DFT results

dissociative electron attachment to gas-phase TiCl₄(OH₂) producing TiCl₄⁻ and H₂O by B2GP-PLYP-D3(BJ)//ωB97X-D3(BJ) (remark: not checked against measurements) => reaction threshold energy from thermochemistry at 0 K -2.35 eV
gas-phase dissociative ionization e⁻ + Si(CH2SiMe3)(OMe)3 → Si(OMe)3 + CH2SiMe3⁺ (rearranged) + 2 e⁻ by ωB97M-V//ωB97X-D3(BJ) (remark: not checked against measurements) => reaction threshold energy from thermochemistry at 0 K 10.66 eV
the gas-phase dissociative electron attachment e⁻ + SiMe(SH) → Si(SH) + CH3⁻ by PBE0-D3(BJ)//ωB97X-D3(BJ) (remark: not checked against measurements) => reaction threshold energy from thermochemistry at 0 K 3.06 eV
electron-attachment-induced cleavage of vapor-phase TaCl₄(NSi₂H₆) into neutral TaCl₃(NSi₂H₆) and the atomic chlorine anion by r²SCAN-D4//ωB97X-D3(BJ) (remark: not checked against measurements) => reaction threshold energy from thermochemistry at 0 K 0.42 eV
Cu⁻ + CO channel in DEA to Cu(CO) in the gas phase by PBE0-D3(BJ)//ωB97X-D3(BJ) (remark: not checked against measurements) => reaction threshold energy from thermochemistry at 0 K -0.55 eV
the gas-phase ion-pair formation e⁻ + SiMe2(OMe) → SiMe2⁺ + OCH3⁻ + e⁻ by CCSD(T)//ωB97X-D3(BJ) (remark: not checked against measurements) => reaction threshold energy from thermochemistry at 0 K 10.08 eV
the gas-phase dissociative electron attachment e⁻ + AsH(tBu) → AsH⁻ + tBu by r²SCAN-D4//ωB97X-D3(BJ) (remark: not checked against measurements) => reaction threshold energy from thermochemistry at 0 K 0.97 eV
LuO⁺ + F + 2e⁻ channel in electron ionization of gaseous LuOF by PBE0-D3(BJ)//ωB97X-D3(BJ) (remark: not checked against measurements) => reaction threshold energy from thermochemistry at 0 K 12.42 eV
gas-phase ion-pair formation e⁻ + SnF4(py) → SnF4⁻ + pyridine⁺ + e⁻, py: pyridine by r²SCAN-D4//ωB97X-D3(BJ) (remark: not checked against measurements) => reaction threshold energy from thermochemistry at 0 K 7.62 eV
electron-attachment-induced cleavage of vapor-phase SiF₂(OSiH₃) into neutral SiF(OSiH₃) and the atomic fluorine anion by PBE0-D3(BJ)//ωB97X-D3(BJ) (remark: not checked against measurements) => reaction threshold energy from thermochemistry at 0 K 1.35 eV
the gas-phase dissociative ionization e⁻ + GaH2(PH3) → GaH(PH3) + H⁺ + 2 e⁻ by PBE0-D3(BJ)//ωB97X-D3(BJ) (remark: not checked against measurements) => reaction threshold energy from thermochemistry at 0 K 15.56 eV
gas-phase dissociative ionization e⁻ + HfEtCl3 → HfCl3 + C2H5⁺ + 2 e⁻ by r²SCAN-D4//ωB97X-D3(BJ) (remark: not checked against measurements) => reaction threshold energy from thermochemistry at 0 K 11.26 eV
gas-phase dissociative electron attachment e⁻ + BMe2(StBu) → BMe2⁻ + StBu by r²SCAN-D4//ωB97X-D3(BJ) (remark: not checked against measurements) => reaction threshold energy from thermochemistry at 0 K 4.44 eV
gas-phase dissociative ionization e⁻ + ZnEt(nBu) → Zn(nBu)⁺ + C2H5 + 2 e⁻ by ωB97M-V//ωB97X-D3(BJ) (remark: not checked against measurements) => reaction threshold energy from thermochemistry at 0 K 9.60 eV
dissociative attachment of a free electron to an isolated AlBr molecule producing Al and Br⁻ by PBE0-D3(BJ)//ωB97X-D3(BJ) (remark: not checked against measurements) => reaction threshold energy from thermochemistry at 0 K 1.19 eV
electron-attachment-induced cleavage of vapor-phase AlH₂I into neutral AlHI and the atomic hydrogen anion by ωB97M-V//ωB97X-D3(BJ) (remark: not checked against measurements) => reaction threshold energy from thermochemistry at 0 K 2.78 eV
the gas-phase dissociative electron attachment e⁻ + SiMe2(SiMe3) → SiMe2⁻ + SiMe3 by B2GP-PLYP-D3(BJ)//ωB97X-D3(BJ) (remark: not checked against measurements) => reaction threshold energy from thermochemistry at 0 K 2.00 eV
gas-phase dissociative electron attachment e⁻ + Mo(EtCp)(CO)2 → Mo(CO)2⁻ + EtCp by B2GP-PLYP-D3(BJ)//ωB97X-D3(BJ) (remark: not checked against measurements) => reaction threshold energy from thermochemistry at 0 K 3.31 eV
dissociative ionization of gaseous MoF₅(NH₂) by electron impact to give MoF₅ + NH₂⁺ + 2 e⁻ by ωB97M-V//ωB97X-D3(BJ) (remark: not checked against measurements) => reaction threshold energy from thermochemistry at 0 K 13.12 eV
IrCl₂Br + Cl⁺ + 2e⁻ channel in the electron ionization of gas-phase IrCl₃Br by CCSD(T)//ωB97X-D3(BJ) (remark: not checked against measurements; a ground state's spin is unsure) => reaction threshold energy from thermochemistry at 0 K 15.00 eV
gas-phase ion-pair formation e⁻ + MoOCl(OMe) → MoCl(OMe)⁺ + O⁻ + e⁻ by PBE0-D3(BJ)//ωB97X-D3(BJ) (remark: not checked against measurements) => reaction threshold energy from thermochemistry at 0 K 12.55 eV
gas-phase dissociative electron attachment e⁻ + c-C4H8 → C4H7 (SMILES [CH]1CCC1) + H⁻, parent molecule: cyclobutane by ωB97M-V//ωB97X-D3(BJ) (remark: not checked against measurements) => reaction threshold energy from thermochemistry at 0 K 3.43 eV
gas-phase dissociative ionization e⁻ + WOCl4(PMe3) → WCl4(PMe3)⁺ + O + 2 e⁻ by ωB97M-V//ωB97X-D3(BJ) (remark: not checked against measurements) => reaction threshold energy from thermochemistry at 0 K 12.77 eV
the gas-phase dissociative electron attachment e⁻ + MeCH=NH → CH3CHN + H⁻, parent molecule: ethanimine by r²SCAN-D4//ωB97X-D3(BJ) (remark: not checked against measurements) => reaction threshold energy from thermochemistry at 0 K 2.92 eV